At the a mean-field microkinetic model on r2SCAN+rVV10//rev-vdW-DF2 (worse than guessing on published processes) level, iridium thermal ALD on the Ir(111) surface by alternating Ir(acac)(CO)2 and H2O2 pulses (doses: 10 Pa for 2 s then 100 Pa for 10 s, with 5 s purges, acac: acetylacetonate) (remark: this model missed its lab check; the model has no sink for the precursor's carbon, so any that stays limits growth; no growth of Ir, with solid C favoured; that may be false, as this functional puts deposition too far uphill) shows a net per-cycle Ir growth at 100 °C of 0.00 atoms/nm². At the a mean-field microkinetic model on rev-vdW-DF2 (worse than guessing on published processes) level, IrSi thermal ALD (IrCp(CO)2 → SiH2Cl2) on IrSi(011) (Si-terminated, b < a < c) (doses: 10 Pa for 2 s then 100 Pa for 10 s, with 5 s purges) (remark: this model missed its lab check; growth from the precursor alone may be false; the precursor already loosens a ligand as it lands; the model has no sink for the precursor's carbon, so any that stays limits growth; some by-products' volatility is assumed; no growth of IrSi, with solid C favoured; that may be false, as this functional puts deposition too far uphill) shows a net per-cycle Ir growth at 100 °C of 0.00 atoms/nm² and a net per-cycle Si growth at 100 °C of 0.00 atoms/nm².